First-principles data

Q: What does HSE06 give for TaPd₆Te (space group P4/mmm)?
A: The density of states within about 0.4 eV of the Fermi energy is 0.353 states/eV per atom.

Task: estimate the rev-vdW-DF2 result for a neutral C interstitial in Hf2Ta2C3 (space group P-1) (35-atom cell).
Answer: density of states within about 0.4 eV of the Fermi energy 0.270 states/eV per atom

Q: What does PBEsol give for a neutral O vacancy (site 3 of 3) in Ba2LaTi2O7 (space group I4/mmm) (24-atom cell)?
A: The density of states within about 0.4 eV of the Fermi energy is 0.393 states/eV per atom.

Q: What does PBEsol give for Sr₂IrGe (space group R3m)?
A: The density of states within about 0.4 eV of the Fermi energy is 0.808 states/eV per atom, the GH is 10.23 GPa, the isotropic Young's modulus in the Voigt–Reuss–Hill (VRH) scheme is 27.46 GPa, the elastic stiffness c11 is 80.66 GPa, the elastic stiffness c12 is 41.58 GPa and the elastic stiffness c13 is 8.09 GPa.

Q: What does r2SCAN give for an Ag-on-Cu substitution in La₂Cu₂Ga (space group C2/m) (1 in 14) (remark: doubtful: the cells may differ in a second way, such as a distortion that only some of them made, so their differences needn't come from the stated change)?
A: The density of states within about 0.4 eV of the Fermi energy is 0.770 states/eV per atom.

Task: estimate the r2SCAN result for Sb substituting for Bi in CaScBi2 (space group R-3m) (1 in 14).
Answer: density of states within about 0.4 eV of the Fermi energy 0.540 states/eV per atom

Task: estimate the r²SCAN+SOC result for a Se-on-P substitution (next to 3 Nb and 3 Ti) in TiNb₃C₂P₂ (space group P3m1) (1 in 8).
Answer: density of states within about 0.4 eV of the Fermi energy 0.303 states/eV per atom

Q: What does LDA give for a neutral vacant Sb site in In₄N₂AsSb (space group Pmm2) (32-atom cell)?
A: The density of states within about 0.4 eV of the Fermi energy is 0.239 states/eV per atom.